SCAN predicts that Br2 Cl4 S1 Tl2 (space group I4/mmm, tetragonal) has a calculated direct band gap of 2.311 eV.